Crystal & Symmetry & System & Functional & Remark & Defect formation energy [eV] \\
\hline
trigonal Ge2As2Te5 & P-3m1 & neutral missing As atom, vs. pure elements, 36 atoms/cell & LDA & doubtful & 0.44 \\
tetragonal GaSc3N4 & P4/mmm & neutral missing N atom (next to 4 Ga and 2 Sc), vs. pure elements, 32 atoms/cell & PBEsol & - & 1.88 \\
ZrTiVN3 & P3m1 & neutral Zr-on-V antisite, 24-atom cell, from the pure elements & LDA & doubtful: it includes the strain energy of another functional's geometry & -1.70 \\
trigonal ZnCdMg2Te4 & P3m1 & neutral missing Te atom (next to 4 Mg), vs. pure elements, 32 atoms/cell & MACE-MPA-0 (machine-learned potential) & - & 3.92 \\
PtPdTe2Se2 & P3m1 & neutral Te vacancy (site 4 of 4), 36-atom cell, from the pure elements & PBEsol & - & 1.24 \\
hexagonal thorium monosilicide & P63/mmc & neutral missing Th atom, 32-site supercell, μ_Si at the Si-rich limit & r²SCAN & - & 5.00 \\
HfSTe & - & neutral missing Hf atom in a sheet, in-plane strain ε_xx = ε_yy = +2%, 36 atoms per cell, elemental reference states & PBEsol & doubtful: it includes the strain energy of another functional's geometry & 4.67 \\
rhombohedral In2PSb & R3m & neutral native Sb interstitial, vs. pure elements, 28 atoms/cell & PBEsol & - & 2.34 \\